First-principles data

We ran r²SCAN on Nb₇TaLi₈O₂₄ (10-10) (#146) (terminated by 4 O, with Li₄Nb₄O₄ beneath, from the bulk band edges) and found that its VBM depth below vacuum is 8.32 eV. We ran r²SCAN on Y₂P₄O₁₃ (100) (#20) (terminated by half a plane of O, with 2 O beneath, from the bulk band edges) and found that its VBM depth below vacuum is 8.81 eV. We ran r²SCAN on the (311) surface of Y2ZnO4 (C2/m) (ending in 2 Y over ZnO4, from the bulk band edges) and found that its VBM depth below vacuum is 5.17 eV. We ran HSE06 on the (010) surface of CdC10N2H8I2 (Cmmm) (ending in H2I over 2 H, from the bulk band edges) and found that its VBM depth below vacuum is 5.73 eV. When Hf₃Y₄O₁₂ (01-1) (#2) (O-terminated, with O, O, O and O beneath, from the bulk band edges) is calculated with r²SCAN, the VBM depth below vacuum is 6.52 eV. We ran HSE06 on the (100) surface of TaVO5 (P21/c) (ending in O over V and O, from the bulk band edges) and found that its VBM depth below vacuum is 9.55 eV. When the (010) surface of CuGaSeS (Cc) (ending in GaSeS over Cu, from the bulk band edges) is calculated with HSE06, the VBM depth below vacuum is 5.77 eV. We ran HSE06 on NaCaMn₂H₂P₃O₁₂ (10-1) (#15) (terminated by O (out of MnPO₂), with O, MnPO (out of MnPO₂) and O beneath, from the bulk band edges) and found that its VBM depth below vacuum is 7.01 eV. When chalcopyrite InAgTe₂ (001) (terminated by half a plane of Te, with AgIn beneath, from the bulk band edges) is calculated with HSE06, the VBM depth below vacuum is 4.85 eV. When CaGeF₆ (01-12) (#148) (F-terminated, with 2 F beneath, from the bulk band edges) is calculated with r²SCAN, the VBM depth below vacuum is 10.39 eV. We ran HSE06 on PdSr₄O₆ (10-11) (#167) (Sr-terminated, with O beneath, from the bulk band edges) and found that its VBM depth below vacuum is 5.10 eV. When FeF₃ (111) (#221) (terminated by half a plane of F, with Fe beneath, from the bulk band edges) is calculated with HSE06, the VBM depth below vacuum is 12.24 eV. When the (331) surface of Nd2Pt2O7 (Fd-3m) (ending in 2 O over NdPt (out of NdPt3) and 2 O, from the bulk band edges) is calculated with HSE06 (remark: 4f levels left out), the VBM depth below vacuum is 6.04 eV. When rock-salt PbPo (100) (PbPo-terminated, with PbPo beneath, from the bulk band edges) is calculated with HSE06, the VBM depth below vacuum is 4.80 eV. When the (101) surface of Ti2Pt2GaSb (I-42d) (ending in Pt over TiSb, Pt and TiGa, from the bulk band edges) is calculated with HSE06, the VBM depth below vacuum is 4.80 eV. When ZnCuF₄ (101) (#15) (terminated by 2 F, with CuZn beneath, from the bulk band edges) is calculated with HSE06, the VBM depth below vacuum is 9.63 eV.